First-principles data

We ran DFT-HSE06 on Bi(CN2)F [Pmmm, orthorhombic] and found that its ε_∞ is 4.71, its lowest zone-centre optical mode frequency is -65 cm-1 and its wavenumber of the highest vibrational mode at the Brillouin zone center with TO–LO splitting is 2227 cm-1.

When SrCaN [R3m, rhombohedral] is calculated with phonons alone in r²SCAN, at 300 K, the r2SCAN electron mean free path at 300 K is 36.4 nm.

When ZnSnPo2 [P3m1, trigonal] is calculated with r²SCAN+rVV10, the cell volume per atom is 33.6 A^3/atom.

We ran DFT-r2SCAN on tetrataenite (FeNi) and found that its ρ_calc is 8.52 g/cm3, its signed distance to the hull of all other phases (positive above) is -8 meV per atom, its cohesive energy is 4.76 eV atom⁻¹ and its N(E_F) is 0.61 per eV per atom. As measured, FeNi (tetrataenite, P4/mmm) has a density of 8.275 g/cm³ (calculated from cell).

We ran r²SCAN+D4 on monoclinic N2O4 [P21/c] and found that its heat of formation is -0.21 eV atom⁻¹.

When NaZr2S3 [P-3m1, trigonal] is calculated with DFT-r2SCAN, the ρ_calc is 4.33 g/cm3, the cohesive energy is 5.30 eV atom⁻¹ and the N(E_F) is 0.234 per eV per atom.

We ran DFT-r2SCAN on scheelite-type BaMoO4 [I41/a] and found that its electron effective mass m* is 3.27 mₑ.

We ran r²SCAN+rVV10 on CaCu2S2 [P-3m1, trigonal] and found that its frequency of the lowest-lying optical mode is 76 cm-1, its wavenumber of the highest vibrational mode at the Brillouin zone center with TO–LO splitting is 334 cm-1 and its vibrational frequency of copper moving in phase with its own copies is 107 cm-1.

When Li2LaIn [Fm-3m, cubic] is calculated with phonons alone in r²SCAN, at 300 K, the r2SCAN electron mean free path at 300 K is 7.4 nm.

We ran r²SCAN with independent particles and rev-vdW-DF2's gap on ordered In0.5Ga0.5S [R3m, rhombohedral] and found that its IPA optical dielectric constant is 7.86 and its spread of the absorption onset energy E_onset between polarisations is 1.13 eV.

We ran DFT-r2SCAN on ScRh6SiP3 [P-6, hexagonal] and found that its cell volume per atom is 14.0 A^3/atom.

We ran DFT-r2SCAN on LaOs2Si2 [I4/mmm] and found that its degree of current spin polarization (negative when minority-spin dominated) is 0.0 %.

We ran DFT-PBEsol on Mg5InGa [P4/mmm, tetragonal] and found that its heat of formation is -0.10 eV atom⁻¹.

We ran DFT-r2SCAN on ZrZnInAl [Pmmm] and found that its ρ_ph(300 K) along the best-conducting direction (r2SCAN) is 7.10 μΩ-cm, its maximum-to-minimum directional resistivity ratio from the r²SCAN functional is 1.26, its ρ_ph(77 K) from Ziman's formula with r2SCAN is 1.05 μΩ-cm, its temperature coefficient of resistivity (TCR) due to electron-phonon scattering at 300 K, calculated with r2SCAN is 0.371 % per K, its r2SCAN Drude scattering time τ at 300 K is 21.6 fs and its ħω_p (r²SCAN) is 5.42 eV.

We ran DFT-r2SCAN on Sr2BiNbO6 [P21/c, monoclinic] and found that its high-frequency dielectric constant ε_∞ (r2SCAN) is 5.39.

We ran DFT-r2SCAN on CaAlTeBr3 [P3m1, trigonal] and found that its net magnetic moment μ is 0.00 Bohr magnetons per atom.

When Na2HgTiO4 [Amm2, orthorhombic] is calculated with r²SCAN+rVV10, the cell volume per atom is 14.5 A^3/atom.

When CsSbN2 [C2/c, monoclinic] is calculated with DFT-HSE06, the theoretical direct gap E_g^dir is 2.58 eV.

We ran r²SCAN+U on elpasolite Cs2KCoF6 and found that its ρ_calc is 4.35 g/cm3 and its signed distance to the hull of all other phases (positive above) is -45 meV per atom.

When beta-copper(I) azide is calculated with DFT-HSE06, the theoretical direct gap E_g^dir is 3.56 eV. Experimentally, CuN3 (I41/a) has a band gap of 4.17 eV.

When HoCoPd6 [Fm-3m, cubic] is calculated with DFT-r2SCAN (remark: 4f moments left out; the magnetic order is undecided), the maximum on-site magnetic moment is 2.40 μB, the magnetic polarization J is 0.28 T, the spin polarization ratio at the Fermi energy (absolute value) is 31 % and the FM stabilisation energy against the most favourable competing order is 1 meV per magnetic atom.

When HgMoO4 [Pmn21] is calculated with DFT-r2SCAN, the net magnetic moment μ is 0.00 Bohr magnetons per atom.

When ordered K0.75Na0.25Cl [P4/mbm, tetragonal] is calculated with DFT-r2SCAN, the theoretical direct gap E_g^dir is 5.56 eV.

We ran r²SCAN+rVV10 on CuTeSCl [P21/c, monoclinic] and found that its electron effective mass m* is 1.12 mₑ.